{"compound": "SnVO(PO₄)", "space_group": "P1̄, No. 2", "method": "r²SCAN+U", "rms displacement of Sn along the a axis at 298 K [Å]": 0.103, "root-mean-square displacement of tin atoms along b at 298 K [Å]": 0.079, "rms displacement of Sn along c at 298 K [Å]": 0.115, "rms displacement of V along the a axis at 298 K [Å]": 0.068, "root-mean-square displacement of vanadium atoms along b at 298 K [Å]": 0.073, "rms displacement of V along c at 298 K [Å]": 0.070}
{"compound": "Ba₃BAsS₇", "space_group": "Pnma, No. 62", "method": "r²SCAN+rVV10", "rms displacement of As along the a axis at 298 K [Å]": 0.104, "root-mean-square displacement of arsenic atoms along b at 298 K [Å]": 0.099, "rms displacement of As along c at 298 K [Å]": 0.103, "rms displacement of S along the a axis at 298 K [Å]": 0.135, "root-mean-square displacement of sulfur atoms along b at 298 K [Å]": 0.130, "rms displacement of S along c at 298 K [Å]": 0.126}